DFT results

Crystal, Space group, Case, Theory, Remark, Result
one Mo atom on free-standing monolayer 1H-MoSe2 with one Mo vacancy, -, -, rev-vdW-DF2 on r²SCAN+rVV10 geometries, the same calculation in r2SCAN+rVV10 missed its lab check, "binding energy (at its deepest site, against the free atom, positive if bound) 12.64 eV; energy relative to the free atom (at the transition state for passing through) -4.72 eV; energy relative to an adatom on the pristine sheet (at its deepest site) -11.52 eV; energy relative to an adatom on the pristine sheet (at the transition state for passing through) -3.60 eV"
"isolated Li atom on substrate-free 1H-WSe2 single layer with a through-thickness Se divacancy, one Se atom missing from each face at the same lateral site", -, -, RPBE on r²SCAN+rVV10 geometries, the same calculation in r2SCAN+rVV10 missed its lab check, "binding energy (at its deepest site, against the free atom, positive if bound) 1.80 eV; energy relative to an adatom on the pristine sheet (at its deepest site) -1.12 eV"
one Cs atom on defect-free freestanding single-layer 1H-MoSe2, -, -, rev-vdW-DF2 on r²SCAN+rVV10 geometries, the same calculation in r2SCAN+rVV10 missed its lab check, "binding energy (at its deepest site, against the free atom, positive if bound) 1.47 eV; energy relative to the free atom (at the transition state for passing through) 8.73 eV"
individual Ru atom on substrate-free graphene with an isolated C monovacancy, -, -, rev-vdW-DF2 on r²SCAN+rVV10 geometries, the same calculation in r2SCAN+rVV10 missed its lab check, "binding energy (at its deepest site, against the free atom, positive if bound) 9.02 eV; energy relative to the free atom (at the transition state for passing through) -5.01 eV; energy relative to an adatom on the pristine sheet (at its deepest site) -7.20 eV; energy relative to an adatom on the pristine sheet (at the transition state for passing through) -3.18 eV"
one Mo atom on defect-free freestanding single-layer 1H-WSe2, -, -, rev-vdW-DF2 on r²SCAN+rVV10 geometries, the same calculation in r2SCAN+rVV10 missed its lab check; a lower state that displaces an atom of the sheet isn't counted, "binding energy (at its deepest site, against the free atom, positive if bound) 1.58 eV"
"isolated Cd atom on substrate-free 1H-WSe2 single layer with a through-thickness Se divacancy, one Se atom missing from each face at the same lateral site", -, -, rev-vdW-DF2 on r²SCAN+rVV10 geometries, the same calculation in r2SCAN+rVV10 missed its lab check, "binding energy (at its deepest site, against the free atom, positive if bound) 0.25 eV; energy relative to the free atom (at the transition state for passing through) 2.95 eV; energy relative to an adatom on the pristine sheet (at its deepest site) -0.09 eV; energy relative to an adatom on the pristine sheet (at the transition state for passing through) 3.11 eV"
"single Pt atom on Se-deficient freestanding monolayer InSe, one Se atom removed from the top surface", -, -, r²SCAN+rVV10, this method missed its lab check, "binding energy (at its deepest site, against the free atom, positive if bound) 7.19 eV; energy relative to the free atom (at the transition state for passing through) -3.90 eV; energy relative to bulk Pt (at its deepest site) -1.08 eV; energy relative to bulk Pt (at the transition state for passing through) 2.21 eV"
copper, Fm-3m, "pair of substitutional ruthenium (replacing copper) and interstitial nitrogen atoms, 108-site supercell, pair separation 4.08 Å, 1 common host neighbor, N coordinated by 6 Cu", RPBE on rescaled r²SCAN geometries, not checked against measurements; may not be converged with the k-mesh, binding energy (positive if they attract) 0.026 eV
single Zr atom on freestanding monolayer 1H-MoS2 with an O_S substitutional defect in the upper face, -, -, r²SCAN+rVV10, this method missed its lab check; a lower state that displaces an atom of the sheet isn't counted, "binding energy (at its deepest site, against the free atom, positive if bound) 4.15 eV; energy relative to bulk Zr (at its deepest site) 1.81 eV; energy relative to an adatom on the pristine sheet (at its deepest site) -1.19 eV"
single Fe atom on free-standing ML 1T-PtSe2 with a top-bottom Se vacancy pair at the shortest possible separation, -, -, RPBE on r²SCAN+rVV10 geometries, the same calculation in r2SCAN+rVV10 missed its lab check, "binding energy (at its deepest site, against the free atom, positive if bound) 3.74 eV; energy relative to the free atom (at the transition state for passing through) -3.19 eV; energy relative to an adatom on the pristine sheet (at its deepest site) -2.10 eV; energy relative to an adatom on the pristine sheet (at the transition state for passing through) -1.56 eV"
one Ca atom on defect-free freestanding single-layer 1H-WS2, -, -, RPBE on r²SCAN+rVV10 geometries, the same calculation in r2SCAN+rVV10 missed its lab check, "binding energy (at its deepest site, against the free atom, positive if bound) 0.25 eV; energy relative to the free atom (at the transition state for passing through) 7.42 eV"
single Cu atom on suspended single-layer 1H-NbS2 with one V_S in the top face, -, -, rev-vdW-DF2, the same calculation in r2SCAN+rVV10 missed its lab check, "binding energy (at its deepest site, against the free atom, positive if bound) 2.98 eV; energy relative to the free atom (at the transition state for passing through) -0.74 eV; energy relative to bulk Cu (at its deepest site) 0.62 eV; energy relative to bulk Cu (at the transition state for passing through) 2.86 eV; energy relative to an adatom on the pristine sheet (at its deepest site) 0.32 eV; energy relative to an adatom on the pristine sheet (at the transition state for passing through) 2.56 eV"
single Rh atom on free-standing ML 1T-PtSe2 with a top-bottom Se vacancy pair at the shortest possible separation, -, -, r²SCAN+rVV10, this method missed its lab check; a lower state that displaces an atom of the sheet isn't counted, "binding energy (at its deepest site, against the free atom, positive if bound) 5.08 eV; energy relative to bulk Rh (at its deepest site) 0.71 eV; energy relative to an adatom on the pristine sheet (at its deepest site) -2.14 eV"
one Sr atom on free-standing monolayer 1H-MoS2 with one Mo vacancy, -, -, r²SCAN+rVV10, this method missed its lab check, "binding energy (at its deepest site, against the free atom, positive if bound) 5.44 eV; energy relative to the free atom (at the transition state for passing through) -4.30 eV; energy relative to bulk Sr (at its deepest site) -3.46 eV; energy relative to bulk Sr (at the transition state for passing through) -2.32 eV; energy relative to an adatom on the pristine sheet (at its deepest site) -3.71 eV; energy relative to an adatom on the pristine sheet (at the transition state for passing through) -2.58 eV"
iridium, Fm-3m, "pair of substitutional aluminum (replacing iridium) and interstitial hydrogen atoms, 108-site supercell, pair separation 4.30 Å, 1 common host neighbor, H coordinated by 6 Ir", PBEsol on rescaled r²SCAN geometries, not checked against measurements, binding energy (positive if they attract) 0.022 eV
single Ru atom on free-standing ML 1T-TiS2 with a top-bottom S vacancy pair at the shortest possible separation, -, -, rev-vdW-DF2 on r²SCAN+rVV10 geometries, the same calculation in r2SCAN+rVV10 missed its lab check; includes a lasting relaxation of the sheet; the empty opening is metastable, "binding energy (at its deepest site, against the free atom, positive if bound) 5.77 eV; energy relative to the free atom (at the transition state for passing through) -5.02 eV; energy relative to an adatom on the pristine sheet (at its deepest site) -0.36 eV; energy relative to an adatom on the pristine sheet (at the transition state for passing through) 0.40 eV"
single Bi atom on freestanding monolayer 1H-MoS2 with an O_S substitutional defect in the upper face, -, -, r²SCAN+rVV10, this method missed its lab check, "binding energy (at its deepest site, against the free atom, positive if bound) 0.47 eV; energy relative to the free atom (at the transition state for passing through) 7.04 eV; energy relative to bulk Bi (at its deepest site) 2.08 eV; energy relative to bulk Bi (at the transition state for passing through) 9.59 eV; energy relative to an adatom on the pristine sheet (at its deepest site) -0.14 eV; energy relative to an adatom on the pristine sheet (at the transition state for passing through) 7.37 eV"
"single Ir atom on bicrystalline freestanding monolayer h-BN, 21.8° tilt boundary, 5-7 ring structure with N-N bonds", -, -, r²SCAN+rVV10, this method missed its lab check, "binding energy (at its deepest site, against the free atom, positive if bound) 2.30 eV; energy relative to bulk Ir (at its deepest site) 5.28 eV; energy relative to an adatom on the pristine sheet (at its deepest site) -1.24 eV"
single Sb adatom on freestanding single-layer h-BN with an B-centred tetravacancy (central B and its three neighbours removed), -, -, r²SCAN+rVV10, this method missed its lab check, "binding energy (at its deepest site, against the free atom, positive if bound) 1.77 eV; energy relative to the free atom (at the transition state for passing through) 0.75 eV; energy relative to bulk Sb (at its deepest site) 1.02 eV; energy relative to bulk Sb (at the transition state for passing through) 3.54 eV; energy relative to an adatom on the pristine sheet (at its deepest site) -1.61 eV; energy relative to an adatom on the pristine sheet (at the transition state for passing through) 0.91 eV"
one Sc atom on free-standing pristine monolayer GaS, -, -, HSE06+rVV10 on r²SCAN+rVV10 geometries, the same calculation in r2SCAN+rVV10 missed its lab check; a lower state that displaces an atom of the sheet isn't counted, "binding energy (at its deepest site, against the free atom, positive if bound) 2.27 eV"
Pb adatom on pristine freestanding monolayer h-BN, -, -, RPBE on r²SCAN+rVV10 geometries, the same calculation in r2SCAN+rVV10 missed its lab check, "binding energy (at its deepest site, against the free atom, positive if bound) 0.02 eV; energy relative to the free atom (at the transition state for passing through) 9.80 eV"
"isolated Na atom on substrate-free 1H-WSe2 single layer with a through-thickness Se divacancy, one Se atom missing from each face at the same lateral site", -, -, RPBE on r²SCAN+rVV10 geometries, the same calculation in r2SCAN+rVV10 missed its lab check, "binding energy (at its deepest site, against the free atom, positive if bound) 1.41 eV; energy relative to the free atom (at the transition state for passing through) 3.88 eV; energy relative to an adatom on the pristine sheet (at its deepest site) -1.24 eV; energy relative to an adatom on the pristine sheet (at the transition state for passing through) 4.05 eV"
single Na atom on free-standing ML 1T-SnS2 with a top-bottom S vacancy pair at the shortest possible separation, -, -, RPBE on r²SCAN+rVV10 geometries, the same calculation in r2SCAN+rVV10 missed its lab check; a site away from the opening is lower, "binding energy (at its deepest site, against the free atom, positive if bound) 1.86 eV; energy relative to an adatom on the pristine sheet (at its deepest site) 0.12 eV"
Sn adatom (single atom) on defect-free freestanding graphene, -, -, HSE06+rVV10 on r²SCAN+rVV10 geometries, the same calculation in r2SCAN+rVV10 missed its lab check, "binding energy (at its deepest site, against the free atom, positive if bound) 0.46 eV; energy relative to the free atom (at the transition state for passing through) 10.61 eV"